First-principles data

We ran RPBE//rev-vdW-DF2 on CHOH adsorbed on Mo(111) (remark: the same calculation in rev-vdW-DF2 missed its lab check) and found that its ΔE$_f$ (vs. CH$_4$(g), H$_2$O(g), H$_2$(g)) is 1.76 eV.
When a molecule of O$_2$ occupying an interstice in an amorphous oxide of Ga and Zn in the atomic ratio 2:1 (E$_F$ = E$_{CBM}$, with respect to O$_2$(g), site bordering a void, geometry at charge 0: spin-triplet O$_2$, both O atoms without metal bonds) is calculated with HISS (remark: a learned potential made the glass; not checked against measurements, and a related check on crystals missed; without dispersion; one site in one model), the formation energy of the defect in the 0 charge state is 0.15 eV, the formation energy of the defect in the -1 charge state is -1.08 eV and the formation energy of the defect in the -2 charge state is -1.86 eV.
We ran RPBE//rev-vdW-DF2 on SiF$_2$N(CH$_3$)$_2$/MoSi$_2$(110) (tetragonal phase, Mo/Si-terminated) (remark: the same calculation in rev-vdW-DF2 missed its lab check) and found that its formation energy w.r.t. CH$_4$(g), NH$_3$(g), SiH$_4$(g), HF(g) and H$_2$(g) is -0.84 eV.
We ran RPBE//rev-vdW-DF2 on atomic carbon on the aluminum/scandium-terminated Al$_3$Sc(111) surface precovered with nitrogen at 14.6 atoms/nm² (surface cell area 1.16 nm²) (remark: the same calculation in rev-vdW-DF2 missed its lab check on clean surfaces; the surface itself rearranges; the layer rearranges into a higher form than its reference, and a lower one may exist; the layer has a lower arrangement that the search missed; may include a further rebuilding of the surface) and found that its formation energy relative to CH$_4$(g) and H$_2$(g) is 0.63 eV.
When interstitial O in amorphous In-Ga-Zn oxide (In:Ga:Zn = 2:1:3) (at a site where it rests at charge 0 as a peroxide ion, with O bonded to Zn at 2.14 Å, In at 2.27 Å, In at 2.34 Å, and O bonded to Zn at 2.06 Å, Zn at 2.07 Å, Ga at 2.23 Å, Fermi level at the conduction band minimum, against ½O2) is calculated with HSE06 (relaxed in HSE06) (remark: a learned potential made the glass; not checked against measurements, and a related check on crystals missed; one site in one model), the formation energy of the defect in the 0 charge state is 0.03 eV and the formation energy of the defect in the -1 charge state is 0.35 eV.
We ran rev-vdW-DF2 on CHCO(ads) on Ru(10$\bar{1}$5) (remark: this method missed its lab check) and found that its ΔE$_f$ (vs. CH$_4$(g), H$_2$O(g), H$_2$(g)) is 1.77 eV.
When CHCHCHC(C)CH on δ-Ni$_2$Si(100), Ni-terminated, in the b < a < c axis setting is calculated with RPBE//rev-vdW-DF2 (remark: the same calculation in rev-vdW-DF2 missed its lab check), the formation energy relative to CH$_4$(g) and H$_2$(g) is 9.72 eV.
When Ni(tmeda)(CH3)Cl adsorbed on Al/Ni-terminated NiAl(110) (tmeda: tetramethylethylenediamine) is calculated with r²SCAN+rVV10//rev-vdW-DF2 (remark: the same calculation in rev-vdW-DF2 missed its lab check; a bond is so stretched that an adsorbate may be little more than its pieces), the formation energy (reference states: Ni(s), CH$_4$(g), NH$_3$(g), HCl(g), H$_2$(g)) is 5.59 eV.